First-principles data

We ran r2SCAN+rVV10 on polar orthorhombic (Pca21) HfO2 with Sb on 18.8% of the cation sites and compensating vacancies on 4.69% of the O sites (at zero stress, single quasirandom Hf26Sb6O61 supercell without domain walls, tensor axes: 1 long axis, 3 along P (P = 0 in fluorite)) (remark: not checked against measurements) and found that its piezoelectric constant e33 is -1.17 C/m², its piezoelectric constant e31 is -1.92 C/m², its piezoelectric constant e32 is -1.39 C/m², its piezoelectric constant e15 is -0.54 C/m² and its piezoelectric constant e24 is 0.39 C/m².
When polar orthorhombic (Pca21) ZrO2 with Mg on 3.12% of the cation sites and compensating vacancies on 1.56% of the O sites ((001) film, +3% biaxial strain, Zr31MgO63 SQS cell, single domain, axis 1 = long axis, axis 3 ∥ P (fluorite reference)) is calculated with DFT (r2SCAN) (remark: not checked against measurements), the piezoelectric constant e33 is -2.48 C/m², the piezoelectric constant e31 is -4.48 C/m², the piezoelectric constant e32 is -2.78 C/m², the piezoelectric constant e15 is -0.75 C/m² and the piezoelectric constant e24 is 0.40 C/m².
We ran hybrid DFT (HSE06) on polar orthorhombic (Pca21) Hf0.5Zr0.5O2 with Lu on 12.5% of the cation sites and Nb on 12.5% of the cation sites (stress-free, one quasi-random Hf12Zr12Lu4Nb4O64 cell, single domain, axis 1 the long one and 3 along the polarization as counted from fluorite) (remark: not checked against measurements) and found that its piezoelectric constant e33 is -1.59 C/m², its piezoelectric constant e31 is -2.74 C/m², its piezoelectric constant e32 is -1.92 C/m², its piezoelectric constant e15 is -0.46 C/m² and its piezoelectric constant e24 is 0.65 C/m².
We ran DFT-PBEsol on orthorhombic Pca2_1 HfO2 with La and Gd on 3.12% and 3.12% of the cation sites and compensating V_O on 1.56% of the O sites (at zero stress, single quasirandom Hf30LaGdO63 supercell without domain walls, tensor axes: 1 long axis, 3 along P (P = 0 in fluorite)) (remark: not checked against measurements) and found that its piezoelectric constant e33 is -1.43 C/m², its piezoelectric constant e31 is -1.42 C/m², its piezoelectric constant e32 is -1.52 C/m², its piezoelectric constant e15 is -0.21 C/m² and its piezoelectric constant e24 is 0.63 C/m².
We ran DFT-PBEsol on wurtzite GaN with Mg on 8.33% of the cation sites and Hf on 8.33% of the cation sites ((0001) film at -2% biaxial strain, one quasi-random Ga40Mg4Hf4N48 cell, single domain) (remark: not checked against measurements) and found that its piezoelectric constant e33 is 0.85 C/m², its piezoelectric constant e31 is -0.64 C/m², its piezoelectric constant e15 is -0.40 C/m² and its piezoelectric constant e31,f of a clamped film is -0.92 C/m².
When wz-Zn0.67Mg0.33O with a cation-site Ca concentration of 4.17% (zero stress, single Zn30Mg16Ca2O48 SQS, monodomain state) is calculated with DFT (LDA) (remark: not checked against measurements), the piezoelectric constant e33 is 1.55 C/m², the piezoelectric constant e31 is -0.67 C/m², the piezoelectric constant e15 is -0.48 C/m² and the piezoelectric constant e31,f of a clamped film is -1.62 C/m².
We ran DFT-PBEsol on wurtzite AlN with 16.7% Mg and 16.7% Ge on the cation sublattice (zero stress, single Al32Mg8Ge8N48 SQS, monodomain state) (remark: not checked against measurements) and found that its piezoelectric constant e33 is 1.38 C/m², its piezoelectric constant e31 is -0.59 C/m², its piezoelectric constant e15 is -0.35 C/m² and its piezoelectric constant e31,f of a clamped film is -1.01 C/m².
When wurtzite AlN with charge-compensating vacancies on 4.17% of cation sites and 4.17% of N sites (fully relaxed Al46N46 supercell, single-domain) is calculated with r2SCAN+rVV10, the piezoelectric constant e33 is 1.52 C/m², the piezoelectric constant e31 is -0.56 C/m², the piezoelectric constant e15 is -0.25 C/m² and the piezoelectric constant e31,f of a clamped film is -1.05 C/m².